Calculated properties

Q: What does HSE06 give for a random substitutional alloy of Cu2Cd0.083Mg0.917SiSe4 [Pmn2_1]?
A: The calculated electronic band gap is 2.05 eV.

Task: estimate the r2SCAN+rVV10 result for Nb2PdSe2S4 [C2/m].
Answer: calculated electronic band gap 0.00 eV